Q: What does PBE give for a 2D slab of NbMoO$_{4}$ (remark: doubtful: it includes the strain energy of another functional's geometry)?
A: The alloy formation energy referenced to the corresponding MoO$_{2}$ and NbO$_{2}$ sheets is -2.652 meV atom⁻¹.